Computed values

| formula | symmetry | case | method | remark | result |
|---|---|---|---|---|---|
| normal-density SiO₂ continuous random network generated by bond switching | - | one H2O molecule, lowest-energy interstitial site of one cell, centre 2.62 Å from the nearest pristine host atom, shortest contact with the host H···O 2.00 Å | rev-vdW-DF2 on r2SCAN+rVV10 geometries | not checked against measurements; the glass is a bond-switching model | solution energy (relative to the free gas, negative if bound) -0.41 eV |
| carbon-bridged OSG (SiCOH) with bridging CH₂:O = 1:3 (model Si₃₂C₁₆O₄₈H₃₂) | - | one CO molecule, lowest-energy interstitial site of one cell, centre 3.26 Å from the nearest pristine host atom, shortest contact with the host O···H 3.07 Å | r2SCAN+rVV10 | not checked against measurements; the glass is a bond-switching model | solution energy (relative to the free gas, negative if bound) -0.28 eV; zero-point energy (ZPE) contribution to the energy of solution 0.02 eV |
| amorphous SiBCN with 8 at.% H (Si₂₈B₂₄N₅₄C₈H₁₀ model) | - | one Ar atom, lowest-energy interstitial site of one cell, centre 2.57 Å from the nearest pristine host atom, shortest contact with the host Ar···H 2.59 Å | PBE0-D3(BJ) on r2SCAN+rVV10 geometries | not checked against measurements; the glass is a bond-switching model | solution energy (relative to the free gas, negative if bound) -0.11 eV |
| scandium trialuminide (Al₃Sc) | Pm-3m | interstitial O, energetically preferred site, O with 3 Al and 1 Sc neighbors, H₂O as the O source, H₂ released | RPBE on rescaled r2SCAN geometries | not checked against measurements | energy of solution ΔE_sol (ZPE not included) -0.13 eV; E_sol incl. r2SCAN ZPE -0.34 eV |